According to MACE-MPA-0 (machine-learned potential), AgRuSrP in No. 129 has a formation energy of -0.7 eV/atom.

At the MACE-MPA-0 (machine-learned potential) level, ZrHf2Ba2O8 in No. 12 shows a shear modulus (Hill average) of 37.99 GPa, a Young's modulus (Hill average) of 101.0 GPa, a highest zone-centre vibration of the computed cell of 604.3 cm⁻¹, an energy of mixing from Ba2Hf3O8 and Ba2Zr3O8 in the C2/m structure of 2.069 meV/atom, a Poisson's ratio (Hill average) of 0.329 and a longitudinal speed of sound in a polycrystal of 4.822 km/s.

At the r2SCAN+rVV10 level, Al4Ir3 in No. 12 shows a density of states within about 0.4 eV of the Fermi level of 0.372 states/eV per atom.

At the DFT-r2SCAN level, the Fe2GeSi(110) surface in No. 123 (thickness t = 9.9 Å) shows a work function of 4.8 eV.

According to HSE06+D3(BJ), a neutral Sn-on-Nb antisite defect (site 1 of 2) in Nb2HfSnS8 in No. 10 (supercell size: 24 atoms) has a density of states within about 0.4 eV of the Fermi level of 0.299 states/eV per atom.

According to DFT-HSE06, the (110) surface of Y3NbRu4 in P4/mmm (9.3 Å film) has a work function of 3.7 eV.

At the r2SCAN-L level, a neutral Al-on-Sb antisite defect in AlFr2Sb2 in No. 15 (supercell size: 30 atoms) shows a density of states within about 0.4 eV of the Fermi level of 0.569 states/eV per atom.

At the WC level, Nb3Ag2 in I4/mmm (remark: doubtful: it includes the strain energy of another functional's geometry) shows a formation energy of 0.1 eV/atom.

According to DFT (LDA), the AlLa2Si(100) surface in No. 11 (thickness t = 17.5 Å) has a density of states within about 0.2 eV of the Fermi level of 1.094 states/eV per atom.

At the PET-OMat-S (machine-learned potential) level, a neutral Bi-on-P antisite defect in Bi2Ba5P in No. 2 (32-atom host supercell, chemical potentials taken from the elemental phases) shows a formation energy of 0.7 eV.

According to rVV10, AmAs in No. 225 has a magnetic moment of 3.0 μB/atom.

According to HSE12, the TaMoVO6(001) surface in No. 113 (thickness t = 17.1 Å) (remark: doubtful) has a calculated smallest direct gap of 0.708 eV.

At the DFT-PBEsol level, the VGeO4(110) surface in No. 109 (thickness t = 8.9 Å) shows a work function of 5.6 eV.

At the r2SCAN+SOC level, Sn4AuAg2 in No. 12 shows a density of states within about 0.4 eV of the Fermi level of 0.382 states/eV per atom.

According to PET-OMAD-S (machine-learned potential), Ru2SbAsS2 in No. 4 has a volume of 17 Å³/atom.

At the DFT-HSE06 level, Pb8Te in No. 139 shows a calculated band gap of 0.0 eV.